Computed values

Within B3PW91, LuCuO2 [R-3m] ((10-10)-plane biaxial strain: +2%, cell clamped out of plane) is found to have a computed minimum direct band gap of 4.567 eV.
Sc3TiAu4 [P4/mmm] (at the lattice parameters of Sc3TiIr4) was studied in DFT (PBEsol), where its electronic density of states near the Fermi level (within about 0.2 eV) equals 0.890 states/eV per atom.